Calculated properties

Q: What does DD-r2SCAN give for the S-Ti pair (S_C–Ti_Si) in 4H-carborundum (in its lowest form at each charge) (remark: not checked against measurements)?
A: The relaxation volume (charge +1, Fermi level at the valence band top) is 14.7 Å³, the relaxation volume (charge +1, Fermi level at the conduction band bottom) is 15.2 Å³, the slope of the formation energy with tensile biaxial strain in the (001) plane (charge +1, Fermi level at the valence band top) is -557 meV/%, the slope of the formation energy with tensile strain under uniaxial stress along [100] (charge +1, Fermi level at the valence band top, minimum over orientations) is -228 meV/% and the slope of the formation energy with tensile strain under uniaxial stress along [100] (charge +1, Fermi level at the valence band top, maximum over orientations) is -211 meV/%.

Q: What does DD-r2SCAN give for Ba on Hf's site next to S on O's site in monoclinic HfO2 (P21/c) (in its lowest form at each charge) (remark: not checked against measurements)?
A: The relaxation volume (charge -2, Fermi level at the valence band top) is 22.7 Å³, the relaxation volume (charge -2, Fermi level at the conduction band bottom) is 20.2 Å³, the slope of the formation energy with tensile biaxial strain in the (001) plane (charge -2, Fermi level at the valence band top) is -689 meV/% and the slope of the formation energy with tensile strain under uniaxial stress along [100] (charge -2, Fermi level at the valence band top) is -198 meV/%.

Task: estimate the hybrid DFT (HSE06) result for the C-Fe pair (C_O–Fe_Ga) in monoclinic gallium sesquioxide (in its lowest form at each charge) (remark: not checked against measurements).
Answer: relaxation volume (charge -1, Fermi level at the valence band top) 7.1 Å³ and relaxation volume (charge -1, Fermi level at the conduction band bottom) -0.3 Å³